{"formula": "Ta2Si", "sg": "I4/mcm", "xc": "r²SCAN", "ΔHf [eV atom⁻¹]": -0.6, "measured": "formation enthalpy = -30.7 kcal/mol (tetragonal)"}
{"formula": "triclinic copper gallium osmium oxide (Cu8Ga7OsO16)", "sg": "P1, No. 1", "xc": "r²SCAN", "ΔHf [eV atom⁻¹]": -1.2}
{"formula": "CdIn2GeAs4", "sg": "I-42m", "xc": "HSE06+D3", "ΔHf [eV atom⁻¹]": -0.2}
{"formula": "6H-silicon carbide", "xc": "HSE", "ΔHf [eV atom⁻¹]": -0.3, "measured": "formation enthalpy = -65.2 kJ/mol (6H, 298 K)"}
{"formula": "orthorhombic intermetallic CaRhBi", "sg": "Pnma, No. 62", "case": "spin-restricted", "xc": "r²SCAN", "ΔHf [eV atom⁻¹]": -0.7}
{"formula": "hexagonal titanium gallium nitride (Ti2GaN)", "sg": "P63/mmc, No. 194", "xc": "r2SCAN+rVV10", "ΔHf [eV atom⁻¹]": -1.4}
{"formula": "Sr2SnSe4", "sg": "Ama2", "xc": "r²SCAN", "ΔHf [eV atom⁻¹]": -1.5}
{"formula": "rock-salt magnesium selenide", "sg": "Fm-3m, No. 225", "xc": "B3LYP", "ΔHf [eV atom⁻¹]": -1.5, "measured": "formation enthalpy = -272 kJ/mol (NaCl type (B1), 298 K)"}
{"formula": "monoclinic indium gallium aluminum oxide (InGa2AlO6)", "sg": "C2/m, No. 12", "xc": "r2SCAN+rVV10", "ΔHf [eV atom⁻¹]": -2.4}
{"formula": "monoclinic Y8Si6BPO28", "sg": "Cm, No. 8", "case": "spin-restricted", "xc": "r2SCAN0", "ΔHf [eV atom⁻¹]": -3.5}
{"formula": "orthorhombic intermetallic La8Ir24Ga15Al", "sg": "Cmm2, No. 35", "xc": "r²SCAN", "ΔHf [eV atom⁻¹]": -0.8}
{"formula": "rhombohedral magnesium orthotellurate", "sg": "R3, No. 146", "xc": "r²SCAN", "ΔHf [eV atom⁻¹]": -2.4}